{"compound": "AlB2-type niobium diboride", "system": "[11-20]–[0001] shear strain: +1.2%", "method": "DFT (PBEsol)", "remark": "without LO-TO splitting", "highest zone-center phonon [cm-1]": 808}